HSE06 on r2SCAN geometries gives an O atom (bonded to 3 In and 1 Zn; 3.79 Å from the defect) at interstitial H (charge +1; as a hydroxyl; nearest metals Zn at 2.3 Å, Ga at 2.5 Å, Ga at 2.6 Å, In at 2.6 Å and In at 2.9 Å) in amorphous multicomponent oxide with In, Ga and Zn cations in a mole ratio of 2:1:3 (remark: such values missed their lab check; a learned potential made the glass) an oxygen-17 quadrupolar coupling C_Q of 2.30 MHz. r2SCAN with HSE06 band edges predicts that a platinum dopant on an indium site in AlInP2 [P-4m2] (under the most favourable growth conditions for the dopant, Δμ_Pt = -1.34 eV and Δμ_In = -0.24 eV relative to the elemental phases) (remark: an unsure finite-size correction; not checked against measurements) has a formation energy (charge -3, Fermi level at VBM) of 7.95 eV. GGA-PBEsol gives an individual Ni atom on the (111) surface of Rh a nearest-neighbor Rh distance at the saddle point of the minimum-barrier hop of 2.31 Å, a height h at the TS of the most favorable hop, above the top atom of the clean surface of 1.81 Å, a Bader charge at the saddle point of the lowest-barrier hop of 0.17 e and a magnitude of the adatom's Hirshfeld spin moment at the transition state of the lowest-barrier hop of 0.37 μB. r²SCAN predicts that C substituting for Si at the metastable form of the coincidence interface of Si-terminated NiSi2(111) with O-terminated α-quartz SiO2(0001) (Γ = 1/0.88 atoms/nm², 7:4 interface supercell, twisted by 19.1°, SiO2 lattice strained 2.4% and 2.4%) (remark: not checked against measurements; an idealized interface, with no sites tried inside the SiO2; the partner has distorted; the clean interface may be only metastable) has a segregation energy from its most stable form, off the lattice sites beside an empty Si site, in bulk NiSi2 (negative if bound) (most stable site) of -2.33 eV. ωB97X-D3(BJ) gives gaseous GeF(hmds) (name: (bis(trimethylsilyl)amido)fluorogermanium) a Ge Hirshfeld charge of 0.39 e, a F Hirshfeld charge of -0.25 e and a Hirshfeld charge on the bis(trimethylsilyl)amido ligand of -0.14 e. RPBE//rev-vdW-DF2 predicts that NO on Ru(0001) with 2.0 preadsorbed CH2CHCHCH2 per nm² (slab area 1.02 × 10⁻¹⁴ cm² per cell) (remark: the same calculation in rev-vdW-DF2 missed its lab check on clean surfaces) has an E_ad (negative = bound) of -2.22 eV and a change in E_ads with respect to the pristine surface (positive = less strongly bound) of -0.04 eV. HSE gives Be on Ga's site next to Cd on Ga's site in wurtzite GaN [P63mc] (in its lowest form at each charge) (remark: the pair may not be bound; not checked against measurements) a charge-state transition level (-/2-) referenced to the VBM of 1.23 eV, a dε(-1/-2)/dP, referenced to the VBM of 4 meV/GPa and a pressure coefficient of E_C − ε(-1/-2) of 34 meV/GPa. ωB97X-D3(BJ) predicts that the In(CH3)2Br···BBr2CH3 product complex formed by gas-phase ligand exchange between In(CH3)3 and BBr3 (spin-zero state) has a length of the In–C bond that is cleaved in the reaction of 3.97 Å, an In–C Mayer BO (bond cleaved in the reaction) of 0.00, a length of the B–Br bond that is cleaved in the reaction of 2.12 Å, a B–Br Mayer BO (bond cleaved in the reaction) of 0.84, an In-Br bond distance (bond that forms during the reaction) of 2.69 Å and a Mayer bond order (MBO) of the In–Br bond created during the reaction of 0.46. LAK on r2SCAN geometries predicts that a Ga atom (bonded to 4 O; 3.85 Å from the defect) at an O vacancy (charge 0; the missing O was bonded to 1 In, 1 Ga and 2 Zn; nearest metals Zn at 1.8 Å, In at 1.9 Å, Zn at 1.9 Å, Ga at 2.5 Å and Zn at 3.4 Å) in amorphous multicomponent oxide with In, Ga and Zn cations in a mole ratio of 1:1:2 (remark: such values missed their lab check; a learned potential made the glass) has a nuclear quadrupole coupling constant C_Q of ⁷¹Ga of 12.3 MHz. r2SCAN+rVV10 predicts that a free-standing (111) film of 3 cation layers cut from non-polar orthorhombic (Pbcn) ZrO2 (indexed on a 5.0 × 5.6 × 5.2 Å cell, bare) (remark: this method missed its lab check; the Pbcn crystal isn't quite a minimum; it may have no barrier to the lower form; only metastable) has a (d_1,2 − d_bulk)/d_bulk for cation planes numbered from the face with higher E_vac of 0.3 % and a (d_2,3 − d_bulk)/d_bulk for cation planes numbered from the face with higher E_vac of 6.2 %. HSE predicts that an osmium dopant on a gallium site in 3C-GaP (charge 0, spin 1/2, about C3v symmetry, nucleus: Ga with 4 P at 2.36 to 2.37 Å, 3.93 Å from the atom with the most spin, mean of 3 alike) (remark: the isotropic part lacks core polarization) has an A_iso(⁶⁹Ga) of 197 MHz and a dipolar hyperfine coupling T(⁶⁹Ga) (A∥ = A_iso + 2T) of 9.35 MHz. PBEsol on HSE06 geometries gives a nitrogen dopant on an oxygen site neighboring a nitrogen dopant on an oxygen site in GaInO4Zn [P2/m] (Ga and Zn ordered in rows, charge -1, spin 1/2, on the O site with 2 Ga and 2 Zn at a mean 2.03 Å and the O site with 2 Ga and 2 Zn at a mean 2.03 Å, about C1 symmetry, nucleus: O with 1 Ga at 1.84 Å and 2 Zn at 1.92 to 2.02 Å, 2.83 Å from the atom with the most spin) a Fermi contact hyperfine coupling a_iso of ¹⁷O of -2.88 MHz, an anisotropic part b of the ¹⁷O hyperfine interaction (A∥ = a_iso + 2b) of -9.18 MHz and a net spin within the atom's Voronoi cell of 0.053 electrons. LC-ωPBE-D3(BJ)/SMD//B3LYP-D4 gives the oxidation of the Si-Si bond in the silicon cluster model SiH(OH)2-SiH3 by aqueous H2O2/HF (3 additional explicit water molecules, 1 M preassociated etchant, stepwise oxidation) (remark: this method missed its lab check) an effective activation Gibbs energy at 25 °C (maximum rise above the lowest preceding minimum, reactants included) of 107.9 kJ mol⁻¹ and a log10 of the Eyring rate constant per bond (s⁻¹) at 25 °C and 1 M preassociated etchant of -6.1. LAK on r2SCAN geometries gives an O atom (bonded to 1 In and 3 Zn; 2.91 Å from the defect) at an O vacancy holding one H (charge -1; as H on metal; the missing O was bonded to 1 In and 2 Zn; nearest metals Zn at 1.8 Å, Zn at 2.0 Å, In at 2.1 Å, In at 3.3 Å and Ga at 3.4 Å) in amorphous multicomponent oxide with In, Ga and Zn cations in a mole ratio of 3:1:2 (remark: such values missed their lab check; a learned potential made the glass; it may ionize in a larger cell; metals trap two of the electrons, and in HSE06 such forms are almost never as stable as charge +1) an oxygen-17 quadrupolar coupling C_Q of 2.55 MHz. B3LYP-D4/C-PCM predicts that the second activated complex formed when an aqueous HF2⁻ ion cleaves the silicon–nitrogen bond of the SiCN model compound SiF3-NHCH3 (3 further explicit waters, etchant at 1 mol/L, associative path; at this point: 2 H transfers) has an internuclear distance of the scissile Si–N bond to the leaving group of 1.782 Å and a magnitude of the imaginary vibrational frequency of 957 cm⁻¹. ωB97M-V/C-PCM//B3LYP-D4 gives the acid hydrolysis of the Si-O bond in Si(OH)3-OH by aqueous H3O⁺ (associative path, 1 extra explicit water, 1 M etchant) (remark: this method missed its lab check; the change with temperature is unreliable; with so few waters the barrier may be far off) a log10 k (Eyring, per bond, k in s⁻¹, 80 °C, 1 M etchant) of 4.5 and a log10 k (Eyring, per bond, k in s⁻¹, 160 °C, 1 M etchant) of 4.6.